PdNiCo2Rh4Sc8 (P2/m); BEEF-vdW (remark: doubtful: it includes the strain energy of another functional's geometry); excess enthalpy over a mechanical mixture of R-3m Sc4Rh2CoPd and R-3m Sc4Rh2CoNi: 0.096 meV/atom